Computed values

crystal, space group, system, functional, remark, result
Ti4MoGa, P4/mcc, -, vdW-DF-cx, -, DOS near E_F (about ±0.4 eV) 1.281 states/eV per atom
Ti9O17, P-1, -2% biaxial strain in the (010) plane, HISS, -, DOS near E_F (about ±0.4 eV) 0.276 states/eV per atom
trigonal MoRuIrO6, P-3m1, "P-3m1 chemical order, 33% hetero-pairs", r2SCAN, not the ground state, DOS near E_F (about ±0.4 eV) 0.265 states/eV per atom; degree of spin polarisation around E_F -0.98 %; maximum atom-resolved spin moment 1.742 μB; energy relative to the P3m1 ordering 2.125 meV per atom
tetragonal Pu3Cd, P4mm, -, PBEsol+SOC, -, DOS near E_F (about ±0.4 eV) 2.501 states/eV per atom; maximum atom-resolved spin moment 3.695 μB; max. abs. orbital moment on a single atom 1.485 μB
monoclinic ordered Ta0.5Nb0.5N, Pm, "Pm chemical order, 33% hetero-pairs", r2SCAN, -, DOS near E_F (about ±0.4 eV) 0.121 states/eV per atom; total energy with respect to the Pmm2 configuration with 25% unlike-atom pairs -0.506 meV per atom
Sr3Ag2Zn2Sb4, P-3m1, +2.25% shear strain between [1-100] and [0001], r2SCAN, -, DOS near E_F (about ±0.4 eV) 0.073 states/eV per atom; E(ε) − E(0) 0.835 meV per atom; shear stress τ 0.437 GPa
tetragonal MnAg9Au2, P4/mmm, -, PBEsol, -, "DOS near E_F (about ±0.4 eV) 0.351 states/eV per atom; degree of spin polarisation around E_F -29.69 %; maximum atom-resolved spin moment 3.976 μB; E_MCA (positive: easy axis, negative: easy plane) -0.043 meV per atom; MCA energy density (+ easy axis, − easy plane) -0.416 MJ/m³; orbital part of the moment on the most strongly magnetic element 0.001 μB"
trigonal Hf3Ta2WN6, P3m1, +3% uniaxial strain parallel to [11-20], PBEsol, -, DOS near E_F (about ±0.4 eV) 0.341 states/eV per atom; E(ε) − E(0) 13.57 meV per atom; longitudinal stress in uniaxial tension (+) or compression (−) 13.44 GPa
orthorhombic Co2Ge, Pnma, FM state, HSE06, -, DOS near E_F (about ±0.4 eV) 0.196 states/eV per atom; degree of spin polarisation around E_F 20.68 %; maximum atom-resolved spin moment 1.603 μB
SrCa3Ir2Ag2N2, Pmma, -, OFR2, -, DOS near E_F (about ±0.4 eV) 0.382 states/eV per atom
Ba2YAuO6, P4/mmm, P4/mmm order with 67% unlike pairs, LDA, doubtful, DOS near E_F (about ±0.4 eV) 0.809 states/eV per atom
Cu2Al9, P21/c, +2.25% shear strain between [010] and [100], PBEsol, -, DOS near E_F (about ±0.4 eV) 0.345 states/eV per atom; shear stress τ 0.704 GPa
orthorhombic Ni5B2, Cmmm, "AFM, alternating (100) planes", r2SCAN, doubtful: a label or description may not fit the structure that was computed, DOS near E_F (about ±0.4 eV) 0.688 states/eV per atom; maximum atom-resolved spin moment 0.787 μB; total energy relative to the FM-initialised calculation 2.26 meV per Ni atom
triclinic La18Ir3CoNi2, P-1, P = 6 GPa, r2SCAN, -, DOS near E_F (about ±0.4 eV) 1.000 states/eV per atom
orthorhombic Cu4In3Bi, Pmm2, -, MVS, -, DOS near E_F (about ±0.4 eV) 0.351 states/eV per atom
orthorhombic HfTa3SiC2, Cmcm, -, r²SCAN+SOC, -, DOS near E_F (about ±0.4 eV) 0.335 states/eV per atom